DFT results

Within harmonic transition-state theory on optB88-vdW//rev-vdW-DF2, the reaction Ru(chd)(CO)3* + O* → Ru(CO)3* + cyclo[CH(O)CH2CH2CHCHCH]* on Ru(0001) (chd: 1,3-cyclohexadiene) (remark: the same calculation in rev-vdW-DF2 missed its lab check on barriers; a ligand is bound by another atom than usual; only an estimate, as no saddle converged) is found to have a base-10 logarithm of the per-site reverse rate constant in s⁻¹ at 300 °C and unit coverages of -4.3. Within harmonic transition-state theory on r2SCAN+rVV10//rev-vdW-DF2, the reaction Rh(EtCp)(cod)* + O* → Rh(cyclo[C(CHCH3)CHCHCHCH])(cod)* + OH* on Rh(211) (cod: 1,5-cyclooctadiene) (remark: the same calculation in rev-vdW-DF2 missed its lab check on barriers; a bond is so stretched that an adsorbate may be little more than its pieces; an adsorbate's ring lies on the surface, and has nearly left its metal; the barrier may be far too high, as the path may not begin at the reactant's lowest pose; the slab's lower magnetic state isn't used) is found to have a base-10 logarithm of the per-site reverse rate constant in s⁻¹ at 300 °C and unit coverages of -11.9.